DFT results

Within r2SCAN meta-GGA, the (20-1) surface of monoclinic Sr3CuZn3 in C2/m (remark: on (20−1), C next to Sr, H to Cu) is found to have a r²SCAN co-adsorption energy of adjacent CH4 fragments of 0.32 eV.
Within r2SCAN meta-GGA, the (110) surface of AgAlTe2 in I-42d (remark: on (110), C next to Al, H to Te) is found to have a r²SCAN co-adsorption energy of adjacent CH4 fragments of 0.63 eV.
The (100) surface of cubic Ba6Ga7O16 in I-43d was studied in r2SCAN meta-GGA (remark: on the BaO2 side of (100), C next to Ba, H to O), where its r²SCAN co-adsorption energy of adjacent CH4 fragments equals 0.45 eV.
The (102) surface of tetragonal DyNi4P3 in P4/mmm was studied in r2SCAN meta-GGA (remark: on (102), nearest to Ni), where its r²SCAN co-adsorption energy of adjacent CH4 fragments equals 0.97 eV.
Within r2SCAN meta-GGA, the (104) surface of tetragonal MnFe3Al4 in P4/mmm (remark: on (104), C next to Al and Mn, H to Mn) is found to have a r²SCAN co-adsorption energy of adjacent CH4 fragments of 0.11 eV.
Within r2SCAN meta-GGA, the (0001) surface of rhombohedral Sc2Ag2Zn15 in R-3m (remark: on the ScZn3 side of (0001), next to Sc and Zn) is found to have a r²SCAN co-adsorption energy of adjacent CH4 fragments of -0.11 eV.
The (201) surface of tetragonal Sc2MgSi2 in P4/mbm was studied in r2SCAN meta-GGA (remark: on (201), C next to Mg and Sc, H to Sc and Si), where its r²SCAN co-adsorption energy of adjacent CH4 fragments equals -0.02 eV.
The (001) surface of tetragonal CuGa2AsS2 in I-4m2 was studied in r2SCAN meta-GGA (remark: on (001), C next to Cu, H to S), where its r²SCAN co-adsorption energy of adjacent CH4 fragments equals 2.01 eV.
The (111) surface of cubic Sc6Pd7Al16 in Fm-3m was studied in r2SCAN meta-GGA (remark: on the ScAl side of (111), C next to Sc, H to Al and Sc), where its r²SCAN co-adsorption energy of adjacent CH4 fragments equals -0.93 eV.
The (131) surface of TbNiGe3 in Cmmm was studied in r2SCAN meta-GGA (remark: on (131), next to Ni and Tb), where its r²SCAN co-adsorption energy of adjacent CH4 fragments equals 0.60 eV.
Within r2SCAN meta-GGA, the (0001) surface of rhombohedral MnCo2Al4 in R-3m (remark: on (0001), C next to Al, H to Co) is found to have a r²SCAN co-adsorption energy of adjacent CH4 fragments of -0.62 eV.
Within r2SCAN meta-GGA, the (110) surface of tetragonal Ga2SnTe in I-42d (remark: on (110), C next to Ga, H to Ga and Sn) is found to have a r²SCAN co-adsorption energy of adjacent CH4 fragments of 0.57 eV.
The (100) surface of monoclinic Na7Al2Sb5 in P21/m was studied in r2SCAN meta-GGA (remark: on (100), C next to Na, H to Sb), where its r²SCAN co-adsorption energy of adjacent CH4 fragments equals 1.34 eV.
The (0001) surface of rhombohedral Ca2Zn17 in R-3m was studied in r2SCAN meta-GGA (remark: on the CaZn3 side of (0001), next to Ca and Zn), where its r²SCAN co-adsorption energy of adjacent CH4 fragments equals 0.24 eV.
The (111) surface of cubic Hf6Os7Al16 in Fm-3m was studied in r2SCAN meta-GGA (remark: on the Hf side of (111), C next to Al and Hf, H to Hf), where its r²SCAN co-adsorption energy of adjacent CH4 fragments equals -1.56 eV.
Within r2SCAN meta-GGA, the (100) surface of tetragonal Eu2VO4 in I4/mmm (remark: on (100), C next to V, H to O) is found to have a r²SCAN co-adsorption energy of adjacent CH4 fragments of 0.44 eV.
The (10-11) surface of rhombohedral Nb3Mo3Al2 in R32 was studied in r2SCAN meta-GGA (remark: on (10−11), C next to Nb, H to Mo and Nb), where its r²SCAN co-adsorption energy of adjacent CH4 fragments equals -0.62 eV.
The (131) surface of orthorhombic MgPd4Ag in Cmmm was studied in r2SCAN meta-GGA (remark: on (131), nearest to Pd), where its r²SCAN co-adsorption energy of adjacent CH4 fragments equals 0.30 eV.
Within r2SCAN meta-GGA, the (0001) surface of hexagonal Re7B3 in P63mc (remark: on the Re side of (0001), nearest to Re) is found to have a r²SCAN co-adsorption energy of adjacent CH4 fragments of -1.33 eV.
Within r2SCAN meta-GGA, the (010) surface of orthorhombic Ca2Ga2O5 in Ima2 (remark: on (010), C next to Ga, H to O) is found to have a r²SCAN co-adsorption energy of adjacent CH4 fragments of -0.66 eV.
The (10-10) surface of Sc5Ge3 in P63/mcm was studied in r2SCAN meta-GGA (remark: on the Sc side of (10−10), nearest to Sc), where its r²SCAN co-adsorption energy of adjacent CH4 fragments equals -1.70 eV.
The (001) surface of monoclinic Na5GaGe2 in P21/m was studied in r2SCAN meta-GGA (remark: on (001), C next to Na, H to Ge), where its r²SCAN co-adsorption energy of adjacent CH4 fragments equals 1.38 eV.
Within r2SCAN meta-GGA, the (210) surface of YNiZn in Pnma (remark: on (210), next to Ni and Y) is found to have a r²SCAN co-adsorption energy of adjacent CH4 fragments of -0.66 eV.
The (11-20) surface of Ba4RuO6 in R-3c was studied in r2SCAN meta-GGA (remark: on (11−20), C next to Ba, H to O), where its r²SCAN co-adsorption energy of adjacent CH4 fragments equals 0.64 eV.